{"compound": "Si(110), with one H on each top Si atom", "system": "Cl atom (in ClMoO2; bonded to Mo) of the adsorbed product of the step Si-H* + MoO2Cl2 → Si-MoO2Cl* + HCl, coverage 0.80 per nm²", "method": "HSE06 ΔSCF on r2SCAN+rVV10 geometries", "remark": "its lab check passed, but had no case like this; the product may have lower forms; less sure, as electrons probably drifted into a level that the hole pulls down", "Cl 2p3/2 BE (vs. E_vac of the adsorbate-free surface, one-point calibration to experiment) [eV]": 204.03}
{"compound": "zinc-blende ZnSe", "space_group": "F-43m", "system": "Sn on Se's site", "method": "DD-RSH-CAM", "(3+/4+) thermodynamic transition level above the valence band edge [eV]": 0.70, "(3+/4+) thermodynamic transition level below the conduction band edge [eV]": 2.39, "(+/3+) thermodynamic transition level above the valence band edge [eV]": 0.81, "(+/3+) thermodynamic transition level below the conduction band edge [eV]": 2.27, "(0/+) thermodynamic transition level above the valence band edge [eV]": 1.34, "(0/+) thermodynamic transition level below the conduction band edge [eV]": 1.74}